DFT results

formula; symmetry; system; theory; remark; photon energy at α = 1 × 10⁴ cm⁻¹ [eV]
monoclinic GeAs; -; -; r2SCAN with independent particles and optB86b-vdW's gap, where absorption reaches 1 per μm; by direct transitions alone, 0.49 eV above the indirect gap; 0.68
Li2ThCl6; P-31m; gap: HSE06, wavelength: 589, thickness: 500; r2SCAN+rVV10 with independent particles and HSE06's gap, where absorption reaches 1 per μm; by direct transitions alone, 0.03 eV above the indirect gap; 6.30